First-principles data

Formula, Space group, System, Method, Remark, Effective activation energy for Si-vacancy-mediated diffusion in the basal plane at 300 °C (formation + migration) [eV], Effective activation energy for W-vacancy-mediated diffusion in the basal plane at 300 °C (formation + migration) [eV], "in-plane (basal) effective diffusion activation energy for interstitial Si at 300 °C, sum of formation and migration energies [eV]"
tungsten disilicide, "I4/mmm, tetragonal", "off-stoichiometric, +0.2 at.% Si", r2SCAN + dilute-defect thermodynamics, this method missed its lab check on diffusion in compounds; may not be converged with the cell's size, 3.69, 6.33, 5.34